DFT results

At the PET-OMat-S (machine-learned potential) level, B$_{12}$SiC [R3m, no. 160] (remark: doubtful: the cell and its end members may not have kept one structure) shows an energy of mixing from B6C and B6Si in the R-3m structure of -26.89 meV/atom.